DFT results

## B2 adsorbate on the Al/Rh-terminated RhAl(110) facet
r²SCAN+rVV10//rev-vdW-DF2 results
remark: the same calculation in rev-vdW-DF2 missed its lab check
formation energy (against BH3(g) and H2(g)): -0.65 eV

## ruthenium interstitial in amorphous W$_{4}$N, relaxed from the largest voids, mean over sites
PBEsol on r²SCAN geometries results
remark: not checked against measurements; a learned potential made the glass
solution energy (against bulk Ru): 0.91 eV

## aqueous oxidation of the Ge-Si bond of GeH2(SiH3)-SiH3 (a cluster model of SiGe) by peracetic acid with HF, 3 further explicit waters, etchant at 1 mol/L, its parts already together, one-step oxidation
ωB97M-V/C-PCM//B3LYP-D4 results
remark: this method missed its lab check
Gibbs energy of the reactant complex relative to the separated reactants (25 °C): 37.6 kJ/mol
Gibbs energy of the transition state relative to the separated reactants (Ge-O forms, Si-O forms, Ge-Si breaks, O-O breaks and 2 H transfers, 25 °C): 117.7 kJ/mol
Gibbs energy of the product complex relative to the separated reactants (25 °C): -395.7 kJ/mol

## Co2 cluster adsorbed on clean GaAs(110), lowest form found, including any reaction with the surface
rev-vdW-DF2 results
remark: the same calculation in r2SCAN+rVV10 missed its lab check; an atom lies within the surface; it reacts with the surface, and a lower structure may well be missing
binding energy per atom against isolated adatoms (positive if bound): 0.51 eV
energy per atom relative to the bulk metal: 1.31 eV
binding energy per atom against free atoms (positive if bound): 3.86 eV